When a freestanding 10-cation-layer (010) slab cleaved from bulk C2/m β-Ga2O3 (bare slab, Miller indices for a 12.2 × 3.0 × 5.8 Å cell) is calculated with r2SCAN+rVV10 (remark: not checked against measurements), the average Bader charge on the cations of cation plane 1, counting inwards from the surface (mean of the two sides) is 1.89 e, the average Bader charge on the cations of cation plane 2, counting inwards from the surface (mean of the two sides) is 1.92 e, the average Bader charge on the cations of cation plane 3, counting inwards from the surface (mean of the two sides) is 1.95 e, the average Bader charge on the cations of cation plane 4, counting inwards from the surface (mean of the two sides) is 1.95 e and the average Bader charge on the cations of cation plane 5, counting inwards from the surface (mean of the two sides) is 1.95 e.